Calculated properties

rev-vdW-DF2 gives the reaction Mo(NH2)Br2* → MoBr2* + NH2* on Mo/N-terminated β-Mo2N(001) a r(Mo···N) of the scissile bond in the transition structure of 3.21 Å, a magnitude of the TS imaginary frequency with the slab atoms held fixed of 133 1/cm, a Q_ads^TS (Bader, net) of -0.95 e and a zero-point energy correction to the forward activation energy of -0.05 eV.
rev-vdW-DF2 gives the decomposition of surface-bound Mo((CH3)3CN)(N(CH3)2) to adsorbed Mo(N(CH3)2) and (CH3)3CN fragments on the molybdenum (321) surface a r(Mo···N) of the scissile bond in the transition structure of 2.60 Å, a magnitude of the TS imaginary frequency with the slab atoms held fixed of 97 1/cm, a Q_ads^TS (Bader, net) of -1.05 e and a zero-point energy correction to the forward activation energy of 0.00 eV.
rev-vdW-DF2 predicts that the reaction Mo((CH3)3CN)* → Mo* + (CH3)3CN* on Si-terminated hexagonal MoSi2(10-11) (remark: the saddle has no imaginary mode on a rigid slab; the barrier may be too low, as DFT didn't follow the whole path) has a r(Mo···N) of the scissile bond in the transition structure of 3.31 Å, a Q_ads^TS (Bader, net) of -1.34 e and a zero-point energy correction to the forward activation energy of -0.01 eV.